DFT results

- TiMoRu2Si2 (#26), constrained to the TiMoCo2Si2 lattice: DFT-PBEsol density of states within about 0.4 eV of the Fermi energy 0.696 states/eV per atom
- Ir3Co (#65), +1.5% (001) biaxial strain: PW91 density of states within about 0.4 eV of the Fermi energy 1.204 states/eV per atom, max. atomic spin moment m_s 1.452 μ_B
- MgPbPt6O8 (Pm-3): TPSS (remark: doubtful) density of states within about 0.4 eV of the Fermi energy 0.243 states/eV per atom
- tetragonal Tl-2201, -0.5% axial strain in the [001] direction: DFT-PBEsol (remark: doubtful) density of states within about 0.4 eV of the Fermi energy 0.123 states/eV per atom, uniaxial stress (+ tensile, − compressive) -0.544 GPa
- V4Ni4SnSi3 (#215), -0.8% axial strain in the [111] direction: DFT-PBE (remark: doubtful) density of states within about 0.4 eV of the Fermi energy 0.922 states/eV per atom, degree of spin polarisation around E_F 73.07 %
- TaNb (P4/nmm), P4/nmm order with 50% unlike pairs: RPBE density of states within about 0.4 eV of the Fermi energy 1.352 states/eV per atom
- IrO2 (Pa-3): PW91 (remark: doubtful) density of states within about 0.4 eV of the Fermi energy 0.629 states/eV per atom
- WSeTe (#6), +2% (001) biaxial strain: optB88-vdW density of states within about 0.4 eV of the Fermi energy 0.313 states/eV per atom, strain energy 11.08 meV/atom, half-trace of the in-plane stress tensor (compression negative) 3.226 GPa